Calculated properties

| Crystal | Space group | Method | V/N [Å³ per atom] |
|---|---|---|---|
| FeIn2Se3S | #11 | r2SCAN+rVV10 | 25.3 |